{"compound": "InGaAsP", "space_group": "Cm", "method": "GGA-PBEsol", "remark": "doubtful: the gap is so narrow that the bands may be crossed or inverted", "calculated E_gap [eV]": 0.14}
{"compound": "ScInZn2Al2O8", "space_group": "Pm", "system": "under 3 GPa", "method": "GGA-PBE", "a [Å]": 5.634, "b [Å]": 3.247, "unit-cell edge length c [Å]": 8.753, "density [g/cm³]": 5.021, "mean nearest-neighbor separation [Å]": 1.945, "average distance from the Zn site to its 4 nearest neighbors [Å]": 1.984}
{"compound": "MnFeCo2Ni4", "space_group": "Pmm2", "system": "uniaxial [001] strain of +3.6%, laterally clamped", "method": "MEAM (force field)", "energy relative to the unstrained structure [meV/atom]": 11.57, "uniaxial stress σ (positive in tension) [GPa]": 8.848}
{"compound": "Zn3STe2", "space_group": "I-4m2", "method": "MACE-MPA-0 (machine-learned potential)", "elastic tensor component C44 [GPa]": 28.98, "ν_VRH": 0.308, "polycrystalline longitudinal sound velocity [km s⁻¹]": 3.889, "transverse acoustic velocity vT in polycrystalline form [km s⁻¹]": 2.048, "θD^el [K]": 228.5}
{"compound": "SbI3", "space_group": "P63", "method": "r2SCAN+D3(BJ)", "CBM effective mass [mₑ]": 0.49}
{"compound": "Ba4ScSbTa2O12", "space_group": "P4/mmm", "system": "uniaxial [110] strain of -2%", "method": "SevenNet-0 (machine-learned potential)", "atomic volume [Å3/atom]": 14.9}
{"compound": "Ni2SiGe2", "space_group": "P63/mmc", "method": "GGA-PBE", "formation energy from the elements [eV atom⁻¹]": -0.23}
{"compound": "HfV2WN2", "space_group": "P4mm", "method": "PET-OMat-S (machine-learned potential)", "remark": "without LO-TO splitting", "highest optical phonon frequency at Γ [cm⁻¹]": 625}